With DFT-r2SCAN, we obtain for LaAg3Al4O12 (Im-3) an incompressibility of 213 GPa.